{"formula": "AlRhRuSi", "sg": "F4̄3m", "case": "(110) facet, 8.3 Å thick film", "xc": "DFT (LDA)", "density of states N(E) averaged over approximately EF ± 0.2 eV [states/eV per atom]": 0.423}